Computed values

formula  case  theory  remark  result
bare TiN(100) slab  reaction C2F3O2* → CF3* + CO2 at a full inhibitor layer of CF3COOH (bound by CF3COOH → C2O2F3* + ½ H2; 5.6 per nm²), lateral cell area: 1.78 nm²  transition-state theory on optB88-vdW//r²SCAN+rVV10  r2SCAN+rVV10 missed its lab check on layers' densities and losses; a higher saddle may lie on the way; faster ways of decomposing weren't searched; the loss may only thin the layer; with estimated vibrations  log10(r<sub>net</sub> / s⁻¹) per site at 150 °C, competing reactions neglected -19.5; log10(r<sub>net</sub> / s⁻¹) per site at 250 °C, competing reactions neglected -13.3; log10(r<sub>net</sub> / s⁻¹) per site at 350 °C, competing reactions neglected -9.0; log10(r<sub>net</sub> / s⁻¹) per site at 450 °C, competing reactions neglected -5.9
amorphous HfO2 with 6.7 OH per nm²  reaction C3H7O* + H2O → iPrOH + OH* at a full inhibitor layer of isopropanol (bound by iPrOH + OH* → C3H7O* + H2O; 5.0 per nm²), 1.19 nm² cell, gas at 10 Pa  transition-state theory on optB88-vdW//r²SCAN+rVV10  r2SCAN+rVV10 missed its lab check on layers' densities and losses; an unconfirmed saddle; one patch of a glass that a learned potential made; other bonds change too; the loss may only thin the layer; the product isn't quite the equation's; the top comes before the co-reactant splits; with estimated vibrations  log10(r<sub>net</sub> / s⁻¹) per site at 150 °C, competing reactions neglected 1.3; log10(r<sub>net</sub> / s⁻¹) per site at 250 °C, competing reactions neglected 1.7; log10(r<sub>net</sub> / s⁻¹) per site at 350 °C, competing reactions neglected 2.0; log10(r<sub>net</sub> / s⁻¹) per site at 450 °C, competing reactions neglected 2.2
Mo(110) + (2×1)-O(3-fold hollow) at θ = 1/2  reaction Hf(NMe2)4 → C8H23HfN4* + H* (by C-H scission, on the surface's metal atoms; Hf(NMe2)4 = tetrakis(dimethylamido)hafnium) at a full inhibitor layer of butanethiol (bound by BuSH → C4H9S* + ½ H2; 5.0 per nm²), less one molecule per cell,, 1.82 nm² supercell, gas pressure 10 Pa  transition-state theory on rev-vdW-DF2//r²SCAN+rVV10  not checked against measurements; a product has no bond to the surface, and might desorb; an unconfirmed saddle; assumes that the H is carried off; the inhibitors move aside, over an unknown barrier; the reference layer relaxed to a lower form; with estimated vibrations  log10(r<sub>net</sub> / s⁻¹) per site at 150 °C, competing reactions neglected -21.2; log10(r<sub>net</sub> / s⁻¹) per site at 250 °C, competing reactions neglected -18.6; log10(r<sub>net</sub> / s⁻¹) per site at 350 °C, competing reactions neglected -16.8
Si(100)-(2×1), with one NH2 and one H on each dimer, and every NH2 on the same side of the row  reaction Si-H* + MoOCl4 → Si-Cl* + MoHOCl3, 1.18 nm² cell, gas at 10 Pa  transition-state theory on r²SCAN+rVV10  this method missed its lab check on sticking probabilities; an electron probably moves on adsorption; with estimated vibrations  log10(r<sub>net</sub> / s⁻¹) per site at 150 °C, competing reactions neglected 2.2; log10(r<sub>net</sub> / s⁻¹) per site at 250 °C, competing reactions neglected 3.9; log10(r<sub>net</sub> / s⁻¹) per site at 350 °C, competing reactions neglected 3.8; log10(r<sub>net</sub> / s⁻¹) per site at 450 °C, competing reactions neglected 3.4
amorphous SiO<sub>2</sub> with 4.1 OH/nm²  reaction O-H* + SiH2I2 → O-SiHI2* + H2 at a full inhibitor layer of (dimethylamino)trimethylsilane (bound by SiMe3(NMe2) + H* → SiC3H9* + C2H7N; 2.8 per nm²), less one molecule per cell,, 1.45 nm² supercell, gas pressure 10 Pa  transition-state theory on rev-vdW-DF2//r²SCAN+rVV10  not checked against measurements; a higher saddle may lie on the way; an unconfirmed saddle; one patch of a glass that a learned potential made; the slab has a lower form; with estimated vibrations  log10(r<sub>net</sub> / s⁻¹) per site at 250 °C, competing reactions neglected -14.6; log10(r<sub>net</sub> / s⁻¹) per site at 400 °C, competing reactions neglected -11.6; log10(r<sub>net</sub> / s⁻¹) per site at 550 °C, competing reactions neglected -9.6
clean Ru(0001)  reaction [C3H4F3S]* + Ru(EtCp)2 → EtCp* + [C3H4F3S]Ru(EtCp) (Ru(EtCp)2 = bis(ethylcyclopentadienyl)ruthenium) at a full inhibitor layer of CF3C2H4SH (bound by CF3C2H4SH → C3H4SF3* + ½ H2; 5.7 per nm²), less one molecule per cell,, 1.57 nm² supercell, gas pressure 10 Pa  transition-state theory on optB88-vdW//r²SCAN+rVV10  not checked against measurements; an inhibitor lifts off the surface, over an unknown barrier; from a constrained structure, not a true saddle; includes a rearrangement of the surface; the final products' energy is unknown; the reference layer relaxed to a lower form; the top may be a constrained point on the way into the layer; with estimated vibrations  log10(r<sub>net</sub> / s⁻¹) per site at 150 °C, competing reactions neglected -38.2; log10(r<sub>net</sub> / s⁻¹) per site at 250 °C, competing reactions neglected -31.2; log10(r<sub>net</sub> / s⁻¹) per site at 350 °C, competing reactions neglected -26.4
clean Cu(111)  reaction [C6H6N]* + RuCpEt(CO)2 → Et* + [C6H6N]Ru(C5H5)(CO)2 (RuCpEt(CO)2 = dicarbonyl(cyclopentadienyl)(ethyl)ruthenium) at a full inhibitor layer of aniline (bound by aniline → C6H6N* + ½ H2; 5.4 per nm²), less one molecule per cell,, 1.48 nm² supercell, gas pressure 10 Pa  transition-state theory on rev-vdW-DF2//r²SCAN+rVV10  not checked against measurements; a lower path may exist; a surface atom is drawn up, over an unknown barrier; from a constrained structure, not a true saddle; the final products' energy is unknown; with estimated vibrations  log10(r<sub>net</sub> / s⁻¹) per site at 150 °C, competing reactions neglected -44.1; log10(r<sub>net</sub> / s⁻¹) per site at 250 °C, competing reactions neglected -36.0; log10(r<sub>net</sub> / s⁻¹) per site at 350 °C, competing reactions neglected -30.5
W(110), with half a layer of O in threefold hollows (2×1)  reaction [C6H6N]* + HfCl4 → Cl* + [C6H6N]HfCl3 at a full inhibitor layer of aniline (bound by aniline → C6H6N* + ½ H2; 3.5 per nm²), 1.70 nm² cell, gas at 10 Pa  transition-state theory on rev-vdW-DF2//r²SCAN+rVV10  not checked against measurements; from a constrained structure, not a true saddle; the top may be a constrained point on the way into the layer; with estimated vibrations  log10(r<sub>net</sub> / s⁻¹) per site at 150 °C, competing reactions neglected -16.1; log10(r<sub>net</sub> / s⁻¹) per site at 250 °C, competing reactions neglected -13.0; log10(r<sub>net</sub> / s⁻¹) per site at 350 °C, competing reactions neglected -10.9
amorphous Si<sub>3</sub>N<sub>4</sub> with surface densities of 4.3 NH<sub>2</sub> and 4.3 NH per nm²  reaction [C9H21NO3Si]H* + HfCl4 → [C9H21NO3Si]HfCl3* + HCl at a full inhibitor layer of (3-aminopropyl)triethoxysilane (bound by APTES → SiC9H22NO3* + H*; 1.7 per nm²), less one molecule per cell,, 1.16 nm² supercell, gas pressure 10 Pa  transition-state theory on rev-vdW-DF2//r²SCAN+rVV10  not checked against measurements; its edge-sharing tetrahedra may be unusually reactive; no saddle was found; one patch of a glass that a learned potential made; the products lie above the transition state; the slab has a lower form; with estimated vibrations  log10(r<sub>net</sub> / s⁻¹) per site at 150 °C, competing reactions neglected -7.1; log10(r<sub>net</sub> / s⁻¹) per site at 250 °C, competing reactions neglected -2.5; log10(r<sub>net</sub> / s⁻¹) per site at 350 °C, competing reactions neglected 0.5
amorphous Al<sub>2</sub>O<sub>3</sub> with 7.2 OH/nm²  reaction Mo(CO)6 → Mo(CO)5* + CO at a full inhibitor layer of trimethoxy(phenyl)silane (bound by SiPh(OMe)3 + H* → SiC8H11O2* + CH4O; 1.8 per nm²), less one molecule per cell,, 1.11 nm² supercell, gas pressure 10 Pa  transition-state theory on r²SCAN+rVV10  not checked against measurements; one patch of a glass that a learned potential made; the slab has a lower form; with estimated vibrations  log10(r<sub>net</sub> / s⁻¹) per site at 150 °C, competing reactions neglected -5.4; log10(r<sub>net</sub> / s⁻¹) per site at 250 °C, competing reactions neglected -4.4; log10(r<sub>net</sub> / s⁻¹) per site at 350 °C, competing reactions neglected -3.8
OH-terminated wz-CoO(0001), 5.7 bridge-bonded OH per nm², a model for cobalt's native oxide  reaction O-H* + Hf(NMe2)4 → O-Hf(NMe2)3* + HNMe2 (Hf(NMe2)4 = tetrakis(dimethylamido)hafnium) at a full inhibitor layer of bis(dimethylamino)dimethylsilane (bound by SiMe2(NMe2)2 + H* → SiC4H12N* + C2H7N; 2.8 per nm²), less one molecule per cell,, 1.40 nm² supercell, gas pressure 10 Pa  transition-state theory on HSE06-D3(BJ)//r²SCAN+rVV10  not checked against measurements; from a constrained structure, not a true saddle; with estimated vibrations  log10(r<sub>net</sub> / s⁻¹) per site at 150 °C, competing reactions neglected -3.9; log10(r<sub>net</sub> / s⁻¹) per site at 250 °C, competing reactions neglected -4.2; log10(r<sub>net</sub> / s⁻¹) per site at 350 °C, competing reactions neglected -4.4
amorphous MoO<sub>3</sub> surface bearing 4.1 OH groups per square nanometer, a model of the native oxide on Mo metal  reaction C4H9S* + H2 → BuSH + H* at a full inhibitor layer of butanethiol (bound by BuSH + OH* → C4H9S* + H2O; 4.1 per nm²), 1.46 nm² supercell, gas pressure 10 Pa  transition-state theory on HSE06-D3(BJ)//r²SCAN+rVV10  r2SCAN+rVV10 missed its lab check on layers' densities and losses; a lower path may exist; one patch of a glass that a learned potential made; the loss may only thin the layer  log10(r<sub>net</sub> / s⁻¹) per site at 150 °C, competing reactions neglected -14.1; log10(r<sub>net</sub> / s⁻¹) per site at 250 °C, competing reactions neglected -10.9; log10(r<sub>net</sub> / s⁻¹) per site at 350 °C, competing reactions neglected -8.7; log10(r<sub>net</sub> / s⁻¹) per site at 450 °C, competing reactions neglected -7.1